When the molybdenum disilicide/boron arsenide (001) interface is calculated with r2SCAN meta-GGA, the interface energy is 1.42 J/m².
When magnesium antimonide (101̄1) with a hexagonal yttrium disilicide (112̄0) overlayer is calculated with r2SCAN+rVV10 with HSE06 band edges (remark: this method failed a lab check: a barrier's change between two metals on one substrate), the electron barrier is 0.37 eV and the hole barrier is 0.14 eV.
When hafnium nitride (100) deposited on cubic lanthanum oxide (110) is calculated with r2SCAN+rVV10 (remark: this method failed a lab check: work of separation), the work of separation is 1.37 J/m².
When the IrSn₂/zinc oxide (0001) interface is calculated with r2SCAN meta-GGA, the interface energy is 1.27 J/m².
When zirconium molybdate (201̄) with a Ba₃SnO (111) overlayer is calculated with r2SCAN+rVV10 with HSE06 band edges (remark: this method failed a lab check: a barrier's change between two metals on one substrate), the electron barrier is 0.38 eV and the hole barrier is 3.95 eV.
When the Zr₅Si₃/cadmium selenide (0001̄) interface is calculated with r2SCAN with HSE06 band edges (remark: this method failed a lab check: a barrier's change between two contacts on one III–V crystal; this method failed a lab check: a barrier's change between two nitrides or other such compounds on Si or Ge), the electron barrier is 0.34 eV and the hole barrier is 1.08 eV.
When zinc tungstate (010) with a rhenium (0001) overlayer is calculated with r2SCAN+rVV10 with HSE06 band edges (remark: this method failed a lab check: a barrier's change between two metals on one substrate), the electron barrier is 0.39 eV and the hole barrier is 3.95 eV.
When Pm-3m Ba3SnO(110) on P63/mmc MoS2(0001) is calculated with r2SCAN+rVV10 (remark: this method failed a lab check: work of separation), the work of separation is 0.68 J/m².
We ran r2SCAN+rVV10 with HSE06 band edges on Ba₄Sb₂O (001) with a SmRh (100) overlayer (remark: this method failed a lab check: a barrier's change between two metals on one substrate; 4f levels left out) and found that its electron barrier is 0.20 eV and its hole barrier is 0.76 eV.
We ran r2SCAN with HSE06 band edges on the Rh₂Ge/β-Ga₂O₃ (100) interface (remark: this method failed its lab check) and found that its electron barrier is 0.47 eV and its hole barrier is 3.72 eV.
When R-3c Ga2O3(0001) on Pm-3m RuAl(111), which rearranged is calculated with r2SCAN+rVV10 (remark: carriers leaked into the film; an idealized interface; this method failed its lab check), the inverse interface capacitance with frozen ions is 0.1 m²/F and the added equivalent oxide thickness with frozen ions is 0.0 Å.
We ran r2SCAN+rVV10 on BaPd (010) deposited on strontium indate (001) (remark: this method failed a lab check: work of separation) and found that its work of separation is 1.11 J/m².
When PtAl2 on Si(111) is calculated with r2SCAN meta-GGA, the interface energy is 0.73 J/m².
We ran r2SCAN+rVV10 with HSE06 band edges on Ba₂HfS₄ (001)/gallium arsenide (100) and found that its valence offset (film less substrate) is -2.05 eV and its conduction offset (film less substrate) is -1.73 eV.
When PdCoO₂ (0001) deposited on tin sesquisulfide (001) is calculated with r2SCAN+rVV10 (remark: this method failed a lab check: work of separation), the work of separation is 2.13 J/m².
When a Be₃Sc gate electrode on a-SiO₂ is calculated with r2SCAN with HSE06 band edges (remark: a learned potential made the glass; doubtful), the hole barrier is 5.889 eV.